Computed values

Formula  Case  Functional  Remark  ¹⁷O QCC (C_Q) [MHz]
amorphous InGaZnO4 with a low mass density of 4.75 g cm⁻³  O atom (bonded to 2 In and 1 Ga; 3.18 Å from the defect) at interstitial H (charge -1; as a hydroxyl; nearest metals Zn at 2.3 Å, In at 2.6 Å, In at 2.7 Å, In at 2.8 Å and Ga at 2.9 Å)  HSE06 on r²SCAN geometries  such values missed their lab check; a learned potential made the glass; metals trap two of the electrons, and in HSE06 such forms are almost never as stable as charge +1; includes a lasting rearrangement of the glass  5.76